{"compound": "gas-phase ion-pair formation e⁻ + Ge(dmae)2 → Ge(dmae)⁺ + dmae⁻ + e⁻", "system": "dmae: 2-dimethylaminoethoxo", "method": "B2GP-PLYP-D3(BJ)//ωB97X-D3(BJ)", "remark": "not checked against measurements", "0 K thermochemical threshold energy [eV]": 7.66}
{"compound": "gas-phase dissociative ionization e⁻ + MnCp(CO)2(NCMe) → MnCp(CO)(NCMe) + CO⁺ + 2 e⁻", "system": "NCMe: acetonitrile", "method": "r2SCAN-D4//ωB97X-D3(BJ)", "remark": "not checked against measurements; the double hybrid and the other functionals disagree; a ground state's spin is unsure", "0 K thermochemical threshold energy [eV]": 15.89}
{"compound": "gas-phase ion-pair formation e⁻ + Ti(GeH3)(NMe2)3 → Ti(GeH3)(NMe2)2⁻ + NMe2⁺ (rearranged) + e⁻", "method": "ωB97M-V//ωB97X-D3(BJ)", "remark": "not checked against measurements", "0 K thermochemical threshold energy [eV]": 8.27}
{"compound": "the gas-phase dissociative electron attachment e⁻ + S(OiPr)2 → S(OiPr) + OiPr⁻", "method": "B2GP-PLYP-D3(BJ)//ωB97X-D3(BJ)", "remark": "not checked against measurements", "0 K thermochemical threshold energy [eV]": 0.94}
{"compound": "gas-phase dissociative electron attachment e⁻ + In(OH)(Me-amd)2 → In(Me-amd)2⁻ + OH", "system": "Me-amd: N,N'-dimethylacetamidinato", "method": "r2SCAN-D4//ωB97X-D3(BJ)", "remark": "not checked against measurements", "0 K thermochemical threshold energy [eV]": 2.43}
{"compound": "the gas-phase dissociative ionization e⁻ + GeCl3(SMe) → GeCl3 + SMe⁺ (rearranged) + 2 e⁻", "method": "B2GP-PLYP-D3(BJ)//ωB97X-D3(BJ)", "remark": "not checked against measurements", "0 K thermochemical threshold energy [eV]": 10.98}
{"compound": "gas-phase dissociative ionization e⁻ + MgPhCl → MgCl⁺ + Ph + 2 e⁻", "method": "CCSD(T)//ωB97X-D3(BJ)", "remark": "not checked against measurements", "0 K thermochemical threshold energy [eV]": 10.87}
{"compound": "the gas-phase dissociative electron attachment e⁻ + HfCl2(OiPr) → HfCl(OiPr) + Cl⁻", "method": "CCSD(T)//ωB97X-D3(BJ)", "remark": "not checked against measurements; the spin-orbit correction may lower a closed shell slightly too much", "0 K thermochemical threshold energy [eV]": 1.46}
{"compound": "gas-phase dissociative electron attachment e⁻ + Hf(vinyl)(NMe2)3 → Hf(vinyl)(NMe2)2 + NMe2⁻", "method": "B2GP-PLYP-D3(BJ)//ωB97X-D3(BJ)", "remark": "not checked against measurements", "0 K thermochemical threshold energy [eV]": 3.81}
{"compound": "gas-phase dissociative ionization e⁻ + YH(NMe2)2 → YH(NMe2) + NMe2⁺ (rearranged) + 2 e⁻", "method": "ωB97M-V//ωB97X-D3(BJ)", "remark": "not checked against measurements", "0 K thermochemical threshold energy [eV]": 9.48}
{"compound": "the gas-phase ion-pair formation e⁻ + 1,2,4,5-C6H2F4 → C6HF4⁺ (SMILES Fc1[c]c(F)c(F)cc1F) + H⁻ + e⁻", "system": "parent molecule: 1,2,4,5-tetrafluorobenzene", "method": "CCSD(T)//ωB97X-D3(BJ)", "remark": "not checked against measurements; a ground state's spin is unsure", "0 K thermochemical threshold energy [eV]": 13.88}
{"compound": "gas-phase dissociative ionization e⁻ + BH2(SMe) → BH2 + SMe⁺ (rearranged) + 2 e⁻", "method": "B2GP-PLYP-D3(BJ)//ωB97X-D3(BJ)", "remark": "not checked against measurements", "0 K thermochemical threshold energy [eV]": 12.58}